{"formula": "Ca3Pa2Si10", "sg": "No. 166", "xc": "r²SCAN", "ΔH_f [eV per atom]": -0.36}
{"formula": "titanium monoselenide", "sg": "No. 62", "xc": "GGA-PBE", "net spin moment [μB/atom]": 0.00}
{"formula": "CuBe2F6", "sg": "No. 15", "xc": "r²SCAN", "ρ [g/cm^3]": 1.99, "energy relative to competing phases [meV atom⁻¹]": 73, "E_coh per atom [eV per atom]": 4.74}
{"formula": "ThPdSn", "sg": "No. 62", "xc": "r²SCAN", "net spin moment [μB/atom]": 0.06}
{"formula": "CsNaAs2O6", "sg": "No. 1", "xc": "r²SCAN", "ε_elec from r2SCAN": 2.44}
{"formula": "NiMn2S3", "sg": "No. 182", "xc": "r2SCAN+rVV10", "net spin moment [μB/atom]": 0.00}
{"formula": "Cs2CuVS4", "sg": "No. 70", "case": "compare: mixture", "xc": "LDA against the same mixture", "E(compound) − E(competing-phase mixture) in DFT-LDA [meV atom⁻¹]": -24}
{"formula": "Sr2LaOsO6", "sg": "P21/c", "xc": "HSE", "bandgap calculated with the HSE06 hybrid functional [eV]": 2.35}
{"formula": "BBO", "sg": "No. 15", "xc": "r2SCAN+rVV10", "B_0 [GPa]": 67, "lab value": "BaB2O4 (β, R3): bulk modulus = 60.6 GPa"}
{"formula": "Ta3WC3", "sg": "No. 129", "xc": "r²SCAN", "net spin moment [μB/atom]": 0.00}
{"formula": "Hf3Ge2SiTe3", "sg": "No. 59", "xc": "r2SCAN+rVV10", "net spin moment [μB/atom]": 0.00}
{"formula": "cesium auride", "sg": "No. 225", "xc": "r²SCAN", "net spin moment [μB/atom]": 0.00}
{"formula": "LiH2PO4·H2O", "sg": "No. 1", "case": "gap: HSE06, wavelength: 589, thickness: 500", "xc": "r2SCAN+D4 with independent particles and HSE06's gap, where absorption reaches 1 per μm", "remark": "by direct transitions alone, 1.03 eV above the indirect gap", "threshold energy hν for an absorption coefficient of 1 per micron [eV]": 8.07}
{"formula": "LiCu3I4", "sg": "No. 215", "xc": "r2SCAN+rVV10", "ρ [g/cm^3]": 5.27, "E_coh per atom [eV per atom]": 2.93}
{"formula": "MgW3H5", "sg": "R3m", "xc": "r²SCAN", "volume [Å^3/atom]": 8.6}
{"formula": "NH4HPI3", "sg": "P-1", "xc": "r²SCAN", "ΔH_f [eV per atom]": -0.31}
{"formula": "FeTi2VO7", "sg": "No. 2", "xc": "r2SCAN+U", "energy gain of the FM state over the most stable alternative spin configuration [meV per magnetic atom]": -97}
{"formula": "defect chalcopyrite cadmium indium telluride", "sg": "No. 82", "xc": "HSE", "ΔH_f [eV per atom]": -0.51}
{"formula": "Na3AgS2", "sg": "No. 72", "xc": "GGA-PBE", "net spin moment [μB/atom]": 0.00}
{"formula": "Sm5CuBi3", "sg": "P63/mcm", "xc": "GGA-PBEsol", "non-f band gap (PBEsol, valence from the Hubbard-I limit) [eV]": 0.0}
{"formula": "AlPS4", "sg": "P-42c", "xc": "r²SCAN", "shear modulus of elasticity [GPa]": 9, "Young's modulus [GPa]": 22}
{"formula": "Sr4Fe2O7", "sg": "C2/m", "xc": "r²SCAN", "net spin moment [μB/atom]": 0.00}
{"formula": "Rb2PdP2", "sg": "No. 63", "xc": "r²SCAN", "volume [Å^3/atom]": 29.0}
{"formula": "CsCr3As3", "sg": "No. 11", "case": "spin polarisation off", "xc": "r2SCAN+rVV10", "ρ [g/cm^3]": 5.29, "E_coh per atom [eV per atom]": 3.22, "electronic DOS g(E_F) [per eV per atom]": 0.28}